DFT results

crystal; system; functional; remark; N solution energy with HF and NH3 as sources and H2O as sink [eV per N]; Δ(E_vac,near − E_vac,far) on doping (faces near to and far from the dopants) [eV]
a free-standing (101) film of 6 cation layers cut from tetragonal (P42/nmc) Hf0.5Zr0.5O2; indexed on a 3.6 × 3.6 × 5.2 Å cell, Hf and Zr in alternate planes, bare, doped with 1 N for O and 1 F for O per 45 Å² cell, dopants in the second cation layer; r²SCAN+rVV10; "not checked against measurements; the doped film is only metastable"; 1.559; -0.82